Task: estimate the PBE result for HfMnP [Pnma] (transition: Curie).
Answer: energy of the spin-disordered state relative to the magnetically ordered state 126 meV per spin, local magnetic moment ratio m_disordered/m_ordered 90 % and P(spin-disordered) − P(spin-ordered) -0.4 GPa

Q: What does r2SCAN give for Gd2Mg3Ru [P4/mmm] (transition: Néel)?
A: The energy of the spin-disordered state relative to the magnetically ordered state is 10 meV per spin, the local magnetic moment ratio m_disordered/m_ordered is 100 % and the P(spin-disordered) − P(spin-ordered) is 0.0 GPa.